Simulation summary

Compound  System  Theory  Remark  Result
amorphous Ga-Zn oxide (Ga:Zn = 1:1)  O atom (bonded to 2 Ga and 1 Zn; 2.86 Å from the defect) at interstitial H (charge -1; as H on metal; nearest metals Zn at 1.6 Å, Zn at 1.7 Å, Ga at 3.2 Å, Ga at 3.2 Å and Ga at 3.5 Å)  HSE06 on r²SCAN geometries  such values missed their lab check; a learned potential made the glass; usually not the lowest form at this charge; includes a lasting rearrangement of the glass  ¹⁷O NMR quadrupolar coupling parameter C_Q 5.98 MHz
amorphous GaZnO_x (Ga/Zn = 5/1)  O atom (bonded to 2 Ga and 1 Zn; 3.93 Å from the defect) at an O vacancy (charge 0; the missing O was bonded to 3 Ga; nearest metals Ga at 1.6 Å, Ga at 1.6 Å, Ga at 2.9 Å, Zn at 3.7 Å and Ga at 3.7 Å)  r²SCAN  such values missed their lab check; a learned potential made the glass  ¹⁷O NMR quadrupolar coupling parameter C_Q 5.55 MHz; asymmetry η_Q of the quadrupole coupling tensor 0.65
In-Ga-Zn oxide (amorphous, 3:2:1 metal atomic ratio)  O atom (bonded to 2 In, 1 Ga and 1 Zn; 3.35 Å from the defect) at interstitial H (charge +1; as a hydroxyl; nearest metals In at 2.4 Å, In at 2.6 Å, Ga at 3.0 Å, In at 3.1 Å and In at 3.3 Å)  r²SCAN  such values missed their lab check; a learned potential made the glass  ¹⁷O NMR quadrupolar coupling parameter C_Q -2.97 MHz; asymmetry η_Q of the quadrupole coupling tensor 0.51
amorphous InGaZnO4 (cooled at 3 K/ps)  O atom (bonded to 1 Ga and 3 Zn; 2.70 Å from the defect) at an O vacancy holding one H (charge -1; as H on metal; the missing O was bonded to 2 In and 2 Zn; nearest metals In at 1.7 Å, Zn at 1.9 Å, In at 2.1 Å, Zn at 2.4 Å and Ga at 3.4 Å)  r²SCAN  such values missed their lab check; a learned potential made the glass; it may ionize in a larger cell; metals trap two of the electrons, and in HSE06 such forms are almost never as stable as charge +1  ¹⁷O NMR quadrupolar coupling parameter C_Q -2.80 MHz; asymmetry η_Q of the quadrupole coupling tensor 0.63
amorphous InZnO_x (In/Zn = 5/1)  O atom (bonded to 3 In and 1 Zn; 2.96 Å from the defect) at an O vacancy with one H 2.8 Å away (charge -1; as H on metal; the missing O was bonded to 3 In; the metals nearest to the vacant site are In at 1.5 Å, In at 1.9 Å, In at 2.3 Å, In at 2.8 Å and In at 3.4 Å)  r²SCAN  such values missed their lab check; a learned potential made the glass; metals trap two of the electrons, and in HSE06 such forms are almost never as stable as charge +1  ¹⁷O NMR quadrupolar coupling parameter C_Q -2.91 MHz; asymmetry η_Q of the quadrupole coupling tensor 0.84
amorphous In-Ga-Zn oxide (In:Ga:Zn = 2:3:1)  O atom (bonded to 3 Ga; 2.55 Å from the defect) at interstitial H (charge -1; as a hydroxyl; nearest metals Ga at 2.4 Å, Zn at 2.6 Å, In at 2.8 Å, Ga at 3.0 Å and Ga at 3.1 Å)  r²SCAN  such values missed their lab check; a learned potential made the glass; metals trap two of the electrons, and in HSE06 such forms are almost never as stable as charge +1; includes a lasting rearrangement of the glass; the sign means little, as η is near 1  ¹⁷O NMR quadrupolar coupling parameter C_Q 5.54 MHz; asymmetry η_Q of the quadrupole coupling tensor 0.96
amorphous InZnO_x (In/Zn = 1/3)  O atom (bonded to 3 Zn; 2.87 Å from the defect) at interstitial H (charge -1; as a hydroxyl; nearest metals Zn at 2.4 Å, Zn at 2.9 Å, In at 2.9 Å, Zn at 2.9 Å and In at 3.0 Å)  LAK on r²SCAN geometries  such values missed their lab check; a learned potential made the glass; it may ionize in a larger cell; metals trap two of the electrons, and in HSE06 such forms are almost never as stable as charge +1; includes a lasting rearrangement of the glass  ¹⁷O NMR quadrupolar coupling parameter C_Q 4.12 MHz
amorphous InGaO_x (In/Ga = 1/1)  O atom (bonded to 3 Ga; to 1 In and 2 Ga without the defect; 2.65 Å from the defect) at interstitial H (charge -1; as H on metal; nearest metals In at 1.7 Å, Ga at 2.7 Å, In at 2.8 Å, Ga at 2.8 Å and Ga at 3.4 Å)  r²SCAN  such values missed their lab check; a learned potential made the glass; usually not the lowest form at this charge; the sign means little, as η is near 1  ¹⁷O NMR quadrupolar coupling parameter C_Q -4.51 MHz; asymmetry η_Q of the quadrupole coupling tensor 1
amorphous In2O3  O atom (bonded to 4 In; 2.30 Å from the defect) at an O vacancy holding one H (charge +1; as H on metal; the missing O was bonded to 4 In; nearest metals In at 1.9 Å, In at 2.2 Å, In at 2.2 Å, In at 2.7 Å and In at 3.4 Å)  LAK on r²SCAN geometries  such values missed their lab check; a learned potential made the glass  ¹⁷O NMR quadrupolar coupling parameter C_Q 1.91 MHz
non-crystalline Ga₂O₃  O atom (bonded to 3 Ga; 2.84 Å from the defect) at an O vacancy holding one H (charge -1; as H on metal; the missing O was bonded to 3 Ga; nearest metals Ga at 1.6 Å, Ga at 1.9 Å, Ga at 2.1 Å, Ga at 3.2 Å and Ga at 3.4 Å)  r²SCAN  such values missed their lab check; a learned potential made the glass; metals trap two of the electrons  ¹⁷O NMR quadrupolar coupling parameter C_Q 5.73 MHz; asymmetry η_Q of the quadrupole coupling tensor 0.40
amorphous In-Ga oxide (In:Ga = 1:2)  O atom (bonded to 3 Ga; 3.05 Å from the defect) at an O vacancy (charge 0; the missing O was bonded to 1 In and 2 Ga; nearest metals Ga at 1.2 Å, In at 2.2 Å, Ga at 2.6 Å, Ga at 2.8 Å and Ga at 3.5 Å)  r²SCAN  such values missed their lab check; a learned potential made the glass  ¹⁷O NMR quadrupolar coupling parameter C_Q 5.69 MHz; asymmetry η_Q of the quadrupole coupling tensor 0.19
In-Ga-Zn oxide (amorphous, 3:1:2 metal atomic ratio)  O atom (bonded to 2 In, 1 Ga and 1 Zn; 2.51 Å from the defect) at an O vacancy holding two H (charge 0; as two H on metals; the missing O was bonded to 2 In, 1 Ga and 1 Zn; nearest metals In at 2.0 Å, In at 2.2 Å, Ga at 2.3 Å, Zn at 2.8 Å and Ga at 3.3 Å)  LAK on r²SCAN geometries  such values missed their lab check; a learned potential made the glass; includes a lasting rearrangement of the glass  ¹⁷O NMR quadrupolar coupling parameter C_Q -1.92 MHz
In-Ga-Zn oxide (amorphous, 10:1:1 metal atomic ratio)  O atom (bonded to 3 In; 2.91 Å from the defect) at an O vacancy (charge +2; the missing O was bonded to 4 In; nearest metals In at 2.1 Å, In at 2.2 Å, In at 2.5 Å, In at 2.6 Å and Zn at 3.4 Å)  r²SCAN  such values missed their lab check; a learned potential made the glass  ¹⁷O NMR quadrupolar coupling parameter C_Q 3.29 MHz; asymmetry η_Q of the quadrupole coupling tensor 0.77
In-Ga-Zn oxide (amorphous, 2:1:3 metal atomic ratio)  O atom (of a hydroxyl; neighbours Zn at 2.12 Å (which has 4 O), In at 2.24 Å (6 O), In at 2.26 Å (5 O); H at 1.006 Å; 1.01 Å from the defect) at interstitial H (charge -1; as a hydroxyl; nearest metals Zn at 2.6 Å, Zn at 2.6 Å, In at 2.6 Å, In at 2.8 Å and In at 2.8 Å)  LAK on r²SCAN geometries  such values missed their lab check; a learned potential made the glass; it may ionize in a larger cell; metals trap two of the electrons, and in HSE06 such forms are almost never as stable as charge +1; includes a lasting rearrangement of the glass  ¹⁷O NMR quadrupolar coupling parameter C_Q -4.10 MHz; asymmetry η_Q of the quadrupole coupling tensor 0.66
amorphous InZnO_x (In/Zn = 2/1)  O atom (of a hydroxyl; neighbours Zn at 1.91 Å (which has 4 O), In at 2.29 Å (6 O); H at 0.974 Å; 0.97 Å from the defect) at an O vacancy holding two H (charge +2; as one H on metal and a hydroxyl; the missing O was bonded to 4 In; nearest metals In at 2.1 Å, In at 2.3 Å, In at 2.3 Å, In at 2.7 Å and Zn at 3.7 Å)  HSE06 on r²SCAN geometries  such values missed their lab check; a learned potential made the glass; the sign means little, as η is near 1  ¹⁷O NMR quadrupolar coupling parameter C_Q 5.81 MHz; asymmetry η_Q of the quadrupole coupling tensor 0.92
amorphous In-Ga-Zn oxide (In:Ga:Zn = 1:1:2)  O atom (bonded to 2 In and 2 Zn; 3.06 Å from the defect) at interstitial H (charge -1; as H on metal; nearest metals Zn at 1.7 Å, Zn at 1.8 Å, Zn at 2.8 Å, Zn at 3.0 Å and In at 3.0 Å)  HSE06 on r²SCAN geometries  such values missed their lab check; a learned potential made the glass; usually not the lowest form at this charge  ¹⁷O NMR quadrupolar coupling parameter C_Q -2.39 MHz
In-Ga-Zn oxide (amorphous, 5:1:6 metal atomic ratio)  O atom (bonded to 1 In and 3 Zn at 1.94 to 2.14 Å), defect-free, melt-quenched sample 6  r²SCAN with semicore states  such values missed their lab check; a learned potential made the glass; the sign means little, as η is near 1  ¹⁷O NMR quadrupolar coupling parameter C_Q 1.27 MHz
In-Ga-Zn oxide (amorphous, 1:4:1 metal atomic ratio)  O atom (bonded to 1 In and 2 Ga; 3.86 Å from the defect) at interstitial H (charge +1; as a hydroxyl; nearest metals Ga at 2.4 Å, Ga at 2.4 Å, Ga at 2.7 Å, In at 3.1 Å and Ga at 3.1 Å)  LAK on r²SCAN geometries  such values missed their lab check; a learned potential made the glass  ¹⁷O NMR quadrupolar coupling parameter C_Q 4.65 MHz
amorphous GaZnO_x (Ga/Zn = 1/2)  O atom (bonded to 1 Ga and 3 Zn; 2.90 Å from the defect) at interstitial H (charge -1; as H on metal; nearest metals Ga at 1.6 Å, Zn at 1.7 Å, Zn at 2.8 Å, Ga at 3.1 Å and Zn at 3.4 Å)  r²SCAN  such values missed their lab check; a learned potential made the glass; usually not the lowest form at this charge; includes a lasting rearrangement of the glass  ¹⁷O NMR quadrupolar coupling parameter C_Q -2.40 MHz; asymmetry η_Q of the quadrupole coupling tensor 0.28
amorphous InGaO_x (In/Ga = 3/1)  O atom (bonded to 3 In and 1 Ga; 2.94 Å from the defect) at an O vacancy (charge +2; the missing O was bonded to 3 In and 1 Ga; nearest metals In at 2.1 Å, Ga at 2.4 Å, In at 2.5 Å, In at 2.7 Å and Ga at 3.3 Å)  r²SCAN  such values missed their lab check; a learned potential made the glass  ¹⁷O NMR quadrupolar coupling parameter C_Q 1.92 MHz; asymmetry η_Q of the quadrupole coupling tensor 0.60
amorphous GaZnO_x (Ga/Zn = 2/1)  O atom (bonded to 2 Ga and 1 Zn at 1.80 to 2.01 Å), defect-free, melt-quenched sample 3  r²SCAN with semicore states  such values missed their lab check; a learned potential made the glass  ¹⁷O NMR quadrupolar coupling parameter C_Q 4.60 MHz
In-Ga-Zn oxide (amorphous, 1:1:4 metal atomic ratio)  O atom (bonded to 2 Ga and 1 Zn; 2.41 Å from the defect) at an O vacancy (charge +2; the missing O was bonded to 1 In, 1 Ga and 2 Zn; nearest metals Zn at 2.1 Å, Zn at 2.3 Å, Ga at 2.3 Å, In at 2.6 Å and Ga at 2.9 Å)  LAK on r²SCAN geometries  such values missed their lab check; a learned potential made the glass  ¹⁷O NMR quadrupolar coupling parameter C_Q 4.25 MHz
amorphous InGaO_x (In/Ga = 2/1)  O atom (bonded to 2 In and 1 Ga; 3.21 Å from the defect) at an O vacancy (charge 0; the missing O was bonded to 1 In and 2 Ga; nearest metals Ga at 1.5 Å, In at 2.1 Å, Ga at 2.1 Å, In at 3.0 Å and In at 3.5 Å)  LAK on r²SCAN geometries  such values missed their lab check; a learned potential made the glass  ¹⁷O NMR quadrupolar coupling parameter C_Q 4.83 MHz
In-Ga-Zn oxide (amorphous, 5:1:3 metal atomic ratio)  O atom (bonded to 2 In and 2 Zn; 3.81 Å from the defect) at an O vacancy holding one H (charge +1; as H on metal; the missing O was bonded to 2 In and 2 Zn; nearest metals In at 1.9 Å, Zn at 2.0 Å, Zn at 2.4 Å, In at 2.6 Å and Ga at 3.5 Å)  LAK on r²SCAN geometries  such values missed their lab check; a learned potential made the glass  ¹⁷O NMR quadrupolar coupling parameter C_Q -1.37 MHz